Computed values

With r2SCAN+rVV10, we obtain for the band of the Hf-Cl stretch of Cl bonded to Hf (mixed with the skeletal bend at Hf bonded to three Cl and three O; skeletal bend at Hf bonded to Cl and six O; one mode per cell) at the reacting site after the step O-H* + HfCl4 → O-HfCl3* + HCl on hydroxylated (-111) surface of monoclinic HfO2 with 2.3 terminal OH/nm² and 2.3 bridging OH/nm² (1.3 nm² cell) (remark: the product may have lower forms) a mean length of the stretching bonds of 2.350 Å and a Cartesian force constant between the bond's two atoms (along the bond) of 12.4 eV/Å².
Calculations on the band of the O-H stretch of hydrogen-bonded OH bonded to two Al (the 2nd highest in wavenumber of 3 such; one mode per cell) at the reacting site after the step O-H* + SiMe3Cl → O-SiMe3* + HCl on hydroxylated α-Al2O3(0001), with 15.3 bridging OH per nm² (1.4 nm² cell) with HSE06-D3(BJ) (remark: the product may have lower forms) yield a mean length of the stretching bonds of 0.957 Å.
With DFT (PBEsol), we obtain for the band of the O-H stretch of hydrogen-bonded OH bonded to Si (one mode per cell) at the reacting site before the step O-H* + O-Hf(NEtMe)3* → (O)2Hf(NEtMe)2* + HNEtMe (earlier: Hf(NEtMe)4 binds at O-H and loses NEtMe as HNEtMe) on amorphous SiO2 with 4.1 OH per nm² (1.5 nm² cell) (remark: one small patch, and a learned potential made the glass) a mean length of the stretching bonds of 1.019 Å.
With r2SCAN+rVV10, we obtain for the band of the antisymmetric N-H stretch of hydrogen-bonded NH2 bonded to Si (the higher in wavenumber of 2 such; one mode per cell) at the reacting site after the step N-MoF5* + NH3 → N-MoF4(NH2)* + HF (earlier: MoF6 binds at N-H and loses F as HF; one surface proton had also moved) on β-Si3N4(0001) (NH2: 6.0 nm⁻², NH: 6.0 nm⁻²) (1.5 nm² cell) (remark: the product may have lower forms) a mean length of the stretching bonds of 1.006 Å, a Cartesian force constant between the bond's two atoms (along the bond) of 43.4 eV/Å² and a hydrogen-bond length from H to N of 2.33 Å.
With r2SCAN+rVV10, we obtain for the band of the symmetric B-H stretch of BH3 bonded to Si (one mode per cell) at the reacting site after the step B2H6(g) → BH3* + BH3(g) (at an adatom and the nearest rest atom (bare Si and bare Si)) on clean Si(111)-2×2 with adatoms (1.5 nm² cell) (remark: the product may have lower forms) a mean length of the stretching bonds of 1.216 Å and a Cartesian force constant between the bond's two atoms (along the bond) of 18.3 eV/Å².
With rev-vdW-DF2, we obtain for the band of the symmetric C-H stretch of CH3 bonded to N (6 modes per cell) at the reacting site after the step Ge-H* + Hf(NMe2)4 → Ge-Hf(NMe2)3* + HNMe2 on H/Ge(100)-(2×1) at 1 ML coverage (one H on each dimerized Ge) (1.3 nm² cell) (remark: the product may have lower forms) a mean length of the stretching bonds of 1.109 Å.
Calculations on the band of the antisymmetric Zr-F stretch of F bonded to three Zr (mixed with the Zr-F stretch of F bonded to two Zr; 3 modes per cell) on fluorinated monoclinic ZrO2(-111), with 18.0 F per nm² (1.3 nm² cell) with r2SCAN+rVV10 yield a mean length of the stretching bonds of 2.187 Å, a Cartesian force constant between the bond's two atoms (along the bond) of 5.7 eV/Å² and a share of the named motion in the band of 48 %.
With DFT (PBEsol), we obtain for the band of the C-C stretch of CH bonded to two C and Ru (mixed with the bend of CH bonded to two C and Ru; the 4th highest in wavenumber of 4 such; one mode per cell) at the reacting site after the step aniline → NHPh* + H* (aniline dissociates at a bond to H) on uncovered (0001) face of ruthenium (1.0 nm² cell) (remark: the product may have lower forms) a mean length of the stretching bonds of 1.443 Å.
Calculations on the band of the symmetric Mo-O stretch of O bonded to Mo and Zn (mixed with the skeletal bend at Zn bonded to four O; one mode per cell) at the reacting site after the step O-H* + MoO2Cl2 → O-MoO2Cl* + HCl on ZnO(0001) (wurtzite, hydroxylated, bridging OH 5.6/nm²) (1.1 nm² cell) with r2SCAN+rVV10 (remark: the slab has an unscreened polarization field; the product may have lower forms) yield a mean length of the stretching bonds of 1.784 Å, a Cartesian force constant between the bond's two atoms (along the bond) of 31.2 eV/Å² and a share of the named motion in the band of 73 %.